Simulation summary

r2SCAN meta-GGA predicts that CuGaSiSe4 (I-4) has a Cu-projected mean phonon frequency of 118 cm⁻¹, a Ga-projected mean phonon frequency of 174 cm⁻¹, a Si-projected mean phonon frequency of 359 cm⁻¹ and a Se-projected mean phonon frequency of 155 cm⁻¹.
r2SCAN+rVV10 gives Se4 Sn1 Te1 (C2/m) (for T = 300 K) a Λ_median of heat-carrying phonons of 38 nm, a v_median of heat-carrying phonons of 1.9 km/s and a median τph (heat carriers) of 18 ps.
r2SCAN+rVV10 gives Ca1 Sr2 Te3 (P-3m1) an average second-order on-site IFC of Sr atoms of 67 N/m, an average second-order on-site IFC of Ca atoms of 58 N/m and an average second-order on-site IFC of Te atoms of 69 N/m.
r2SCAN meta-GGA gives Ba2MgB6O12 (R-3) a highest phonon frequency ω_max of 1551 cm⁻¹, an average phonon wavenumber of 583 cm⁻¹, a ΘD from the first moment of the phonon DOS of 1119 K, a width of the widest forbidden frequency range between phonon bands of 178 cm⁻¹, an E_ZPE of 108.5 meV per atom and a gravimetric heat capacity at constant volume (298 K) of 0.559 J/g·K.
HSE06 hybrid DFT predicts that As2 Ca1 Si1 (I-42d) has an electronic dielectric constant of 9.20, an index of refraction (n) of 3.03, a linear birefringence of 0.115, a below-gap reflectance of 0.254 and an electronic polarizability volume of 16.9 Å³ per formula unit.
r2SCAN meta-GGA gives Pd1 Si3 Sr1 (I4mm) a Tc (μ* = 0.10) of 4.0 K and a Tc (μ* = 0.16) of 1.5 K.
r2SCAN+U gives F6 Ni1 V1 (P-1) a total magnetic moment per atom of 0.00 μB/atom.
r2SCAN meta-GGA predicts that Cu4SnP10 (R3m) has a wavenumber of the highest-lying longitudinal polar phonon of 494 cm⁻¹.
r2SCAN and HSE06 predicts that Al1 Gd3 Mg1 S7 (P63) has a stiffness coefficient c11 of 112 GPa, a stiffness coefficient c12 of 32.0 GPa, a stiffness coefficient c13 of 42.9 GPa, a stiffness coefficient c33 of 99.3 GPa and a stiffness coefficient c44 of 42.4 GPa.
r2SCAN meta-GGA gives Co3 Fe1 Se4 (Cm) (remark: has imaginary modes) a min. phonon freq. (imag. as negative) of -11 cm⁻¹.
HSE06+SOC predicts that electrons in BaP3 (P21/c) has a S (300 K, doping 1e+18 cm⁻³) of -647 μV K⁻¹, a S (300 K, doping 1e+19 cm⁻³) of -450 μV K⁻¹, a S (300 K, doping 1e+20 cm⁻³) of -258 μV K⁻¹ and a S (300 K, doping 1e+21 cm⁻³) of -93 μV K⁻¹.
r2SCAN meta-GGA predicts that cubic spinel Zn2GeO4 (for T = 600 K) has a frequency at which the normalised accumulated lattice thermal conductivity for 100 nm crystallites reaches 50% of 91 cm⁻¹ and a frequency at which the normalised accumulated lattice thermal conductivity for 100 nm crystallites reaches 90% of 216 cm⁻¹.
r2SCAN meta-GGA gives Ba1 Mn1 O2 Se1 (Cmcm) (for T = 600 K) an ω at 50% κph accumulation of 76 cm⁻¹ and an ω at 90% κph accumulation of 322 cm⁻¹.
HSE06 hybrid DFT gives Ba2 Hf1 N6 P2 (R-3m) an electronic dielectric constant of 5.19, an index of refraction (n) of 2.28, a linear birefringence of 0.324, a below-gap reflectance of 0.152 and an electronic polarizability volume of 23.0 Å³ per formula unit.
HSE06+SOC predicts that holes in TlScS2 (P63/mmc) has a S (600 K, doping 1e+18 cm⁻³) of 474 μV K⁻¹, a S (600 K, doping 1e+19 cm⁻³) of 279 μV K⁻¹ and a S (600 K, doping 1e+20 cm⁻³) of 110 μV K⁻¹.
HSE06+SOC gives free holes in Hf1 O6 Sr2 Zr1 (Fm-3m) a S (300 K, doping 1e+18 cm⁻³) of 724 μV K⁻¹, a S (300 K, doping 1e+19 cm⁻³) of 526 μV K⁻¹, a S (300 K, doping 1e+20 cm⁻³) of 330 μV K⁻¹ and a S (300 K, doping 1e+21 cm⁻³) of 150 μV K⁻¹.